1. C2H12Br4HgN2O (P21/m): r2SCAN+rVV10 theoretical E_g 2.8 eV
2. CaAc2Si2 (P4/mbm): r2SCAN cell volume per atom 30 A^3/atom